Simulation summary

At the r2SCAN+rVV10 level, Sr2MnHfSe5 (No. 36) shows an energy offset ΔE to the next same-spin valence band of 0.03 eV.
At the r2SCAN+U level, Ba2CeMoO6 (No. 87) shows an energy offset ΔE to the next same-spin valence band of 0.00 eV.
At the r2SCAN+U level, Sr2LaV3O9 (No. 12) shows an energy offset ΔE to the next same-spin valence band of 0.01 eV.
According to r2SCAN+U, Ca3FeRhO6 (R-3c) has an energy offset ΔE to the next same-spin valence band of 0.00 eV.
According to r²SCAN, LiMnSb (No. 129) has an energy offset ΔE to the next same-spin valence band of 0.00 eV.
At the r2SCAN+U level, Na2Ni2PtO6 (No. 12) shows an energy offset ΔE to the next same-spin valence band of 0.21 eV.
According to r2SCAN+U, RaLaCoIrO6 (No. 1) has an energy offset ΔE to the next same-spin valence band of 0.31 eV.
At the r2SCAN+U level, Li4ZnMnO6 (No. 5) shows an energy offset ΔE to the next same-spin valence band of 0.00 eV.
According to r2SCAN+U, K2Co2(SO4)3 (P212121) has an energy offset ΔE to the next same-spin valence band of 0.00 eV.
According to r²SCAN, Cu3(PO4)2 (No. 146) has an energy offset ΔE to the next same-spin valence band of 0.13 eV.
According to r2SCAN+U, Li2MnGeO4 (No. 31) has an energy offset ΔE to the next same-spin valence band of 0.00 eV.
At the r2SCAN+U level, Ba2CoInO5 (P21) shows an energy offset ΔE to the next same-spin valence band of 0.00 eV.